DFT results

Si(100)(2×1) with H–Si–Si–H dimers after replacement of H by F to a coverage of 3.4 × 10¹⁴ atoms/cm², recoil ejection of F from the surface, kick along the outward normal to the F atom, which has 1 F-Si bond to the surface and is outermost, 1.18 nm² cell at 0 K; r2SCAN molecular dynamics (remark: this method missed its lab check on differences between elements' cohesive energies); threshold recoil energy 6.71 eV; ratio of the threshold recoil energy to the frozen-atom removal energy 1.16